Calculated properties

compound, case, theory, remark, result
amorphous InGaZnO₄ with a surface OH density of 6.9 nm⁻², "band of the Si-H stretch of SiH2 bonded to N and O (the lower in wavenumber of 2 such; one mode per cell) at the reacting site before the step O-SiH2(NHtBu)* + H2O → O-SiH2(OH)* + tBuNH2 (earlier: SiH2(NHtBu)2 binds at O-H and loses NHtBu as tBuNH2), 1.2 nm² per periodic cell", rev-vdW-DF2, "one small patch, and a learned potential made the glass", mean length of the stretching bonds 1.501 Å
α-cristobalite SiO₂(101) with a single-silanol density of 4.9 nm⁻², "band of the Si-O stretch of O bonded to Hf and Si (mixed with the Hf-O stretch of O bonded to Hf and Si; one mode per cell) at the reacting site after the step O-HfI3* + H2O → O-HfI2(OH)* + HI (earlier: HfI4 binds at O-H and loses I as HI), 1.6 nm² per periodic cell", rev-vdW-DF2, the product may have lower forms, mean length of the stretching bonds 1.633 Å
otherwise H-passivated (110) surface of Si, "band of the Si-H stretch of SiH bonded to Ge and two Si (one mode per cell) at the reacting site after the step SiH3CH3(g) → SiH2CH3* + H* (at two bonded surface atoms (bare Ge and bare Ge)), 1.3 nm² per periodic cell", PBEsol, the product may have lower forms, mean length of the stretching bonds 1.509 Å
uncovered (110) face of molybdenum, "band of the antisymmetric C-H stretch of CH3 bonded to three Mo (the lower in wavenumber of 2 such; one mode per cell) at the reacting site after the step NMe2* → NMe* + CH3* (earlier: NMe2 is adsorbed alone), 1.1 nm² per periodic cell", r2SCAN+rVV10, the product may have lower forms, mean length of the stretching bonds 1.121 Å; Cartesian force constant between the bond's two atoms (along the bond) 23.7 eV/Å²
hydroxylated (0001) surface of α-Al₂O₃ at a bridging OH coverage of 15.3 nm⁻², "band of the C-C stretch of CH bonded to two C and Hf (mixed with the bend of CH bonded to two C and Hf; C-C stretch of CH3 bonded to C; the 4th highest in wavenumber of 4 such; one mode per cell) at the reacting site after the step O-H* + Hf(MeCp)2Me(OMe) → O-Hf(MeCp)2(OMe)* + CH4, 1.4 nm² per periodic cell", PBEsol, the product may have lower forms, mean length of the stretching bonds 1.416 Å
β-Si₃N₄(0001) functionalized with NH₂ at 6.0/nm² and NH at 6.0/nm², "band of the Si-N stretch of NH2 bonded to Hf and Si (the lower in wavenumber of 2 such; one mode per cell) at the reacting site after the step N-H* + N-Hf(NH2)3* → (N)2Hf(NH2)2* + NH3 (earlier: HfCl4 binds at N-H and loses Cl as HCl, then NH3 replaces the grafted group's Cl with NH2, releasing HCl (three times)), 1.5 nm² per periodic cell", r2SCAN+rVV10, the product may have lower forms, mean length of the stretching bonds 1.781 Å; Cartesian force constant between the bond's two atoms (along the bond) 14.6 eV/Å²; share of the named motion in the band 67 %
aminated m-HfO₂(001) carrying 3.8 μ2-NH₂ and 3.8 μ2-OH per nm², "band of the O-H stretch of hydrogen-bonded OH bonded to two Hf (3 modes per cell) at the reacting site before the step N-H* + MoO2Cl2 → N-MoO2Cl* + HCl, 1.1 nm² per periodic cell", PBEsol, -, mean length of the stretching bonds 1.020 Å
(1̄11)-oriented monoclinic ZrO₂ with a bare surface, "band of the symmetric Si-C stretch of CH3 bonded to Si (one mode per cell) at the reacting site after the step SiMe3(NMe2) → SiMe3* + NMe2*, 1.3 nm² per periodic cell", rev-vdW-DF2, the product may have lower forms, mean length of the stretching bonds 1.878 Å
clean hexagonal La₂O₃(0001), "band of the C-H stretch of CH3 bonded to N (the 2nd highest in wavenumber of 3 such; one mode per cell) at the reacting site after the step SiMe3(NMe2) → SiMe3* + NMe2*, 1.2 nm² per periodic cell", rev-vdW-DF2, the product may have lower forms, mean length of the stretching bonds 1.118 Å
uncovered (0001) face of ruthenium, "band of the C-H stretch of CH3 bonded to N (the 2nd highest in wavenumber of 4 such; 4 modes per cell) at the reacting site after the step Ti(NMe2)4 → Ti(NMe2)3* + NMe2*, 1.0 nm² per periodic cell", r2SCAN+rVV10, the product may have lower forms, mean length of the stretching bonds 1.102 Å; Cartesian force constant between the bond's two atoms (along the bond) 27.3 eV/Å²
uncovered (111) face of iridium, "band of the antisymmetric C-H stretch of CH3 bonded to Si (6 modes per cell) at the reacting site before the step SiMe3* → SiMe2* + Me* (earlier: SiMe3(NMe2) dissociates at its bond to NMe2), 1.0 nm² per periodic cell", PBEsol, -, mean length of the stretching bonds 1.105 Å
bare W(110), "band of the symmetric W-C stretch of C bonded to O, Ru and three W (mixed with the Ru-C stretch of C bonded to O, Ru and three W; one mode per cell) at the reacting site after the step Ru(dmbd)(CO)3 → Ru(dmbd)(CO)2* + CO* (dmbd = 2,3-dimethylbutadiene), 1.1 nm² cell", rev-vdW-DF2, the product may have lower forms, mean length of the stretching bonds 2.173 Å
otherwise H-passivated (110) surface of Ge, "band of the Ge-H stretch of GeH bonded to three Ge (one mode per cell) beside the reacting site before the step SiH3CH3(g) → SiH2CH3* + H* (at two bonded surface atoms (bare Ge and bare Ge)), 1.4 nm² per periodic cell", rev-vdW-DF2, -, mean length of the stretching bonds 1.566 Å
"θ-TaN(0001), with a full layer of NH in the places of the next N", "band of the antisymmetric Ta-N stretch of NH bonded to three Ta (the lower in wavenumber of 2 such; 17 modes per cell), 0.9 nm² per periodic cell", rev-vdW-DF2, an idealized termination, mean length of the stretching bonds 2.100 Å
H/Si₀.₅Ge₀.₅(001)-(2×1) (covered except at the reacting site), "band of the Si-Ge stretch of GeH3 bonded to Si (mixed with the motion of the slab's own bonds; 2 modes per cell) at the reacting site after the step Ge2H6(g) → GeH3* + GeH3* (at the two atoms of one dimer (bare Si and bare Si)), 2.5 nm² per periodic cell", rev-vdW-DF2, the product may have lower forms, mean length of the stretching bonds 2.388 Å
"fluorinated rutile SnO2(110), with 4.7 terminal F and 4.7 bridging F per nm²", "band of the symmetric Sn-F stretch of F bonded to two Sn (6 modes per cell), 1.3 nm² per periodic cell", rev-vdW-DF2, -, mean length of the stretching bonds 2.106 Å
bare Al(111), "band of the Al-F stretch of F bonded to Al and Mo (the lower in wavenumber of 2 such; 3 modes per cell) at the reacting site after the step MoF6 → MoF5* + F*, 1.1 nm² cell", rev-vdW-DF2, the product may have lower forms, mean length of the stretching bonds 1.832 Å
MgO(111) bearing 13.1 bridging OH per nm², "band of the O-H stretch of weakly hydrogen-bonded OH bonded to three Mg (2 modes per cell) at the reacting site after the step O-H* + Hf(NMe2)4 → O-Hf(NMe2)3* + HNMe2, 0.9 nm² per periodic cell", PBEsol, the product may have lower forms, mean length of the stretching bonds 0.966 Å
uncovered (111) face of rhodium, "band of the antisymmetric C-H stretch of CH3 bonded to O (2 modes per cell) at the reacting site before the step OMe* + H* → MeOH (earlier: MeOH dissociates at a bond to H), 1.0 nm² per periodic cell", rev-vdW-DF2, -, mean length of the stretching bonds 1.102 Å
uncovered (111) face of silver, "band of the symmetric C-H stretch of CH3 bonded to Si (3 modes per cell) at the reacting site after the step SiMe3(NMe2) → SiMe3* + NMe2*, 1.2 nm² per periodic cell", rev-vdW-DF2, the product may have lower forms, mean length of the stretching bonds 1.105 Å
"AlN(10-10), with one OH on each top Al and one H on each top N", "band of the O-H stretch of hydrogen-bonded OH bonded to Al and Hf (one mode per cell) at the reacting site after the step O-H* + Hf(NMe2)4 → O-Hf(NMe2)3* + HNMe2, 0.9 nm² cell", rev-vdW-DF2, the product may have lower forms, mean length of the stretching bonds 0.988 Å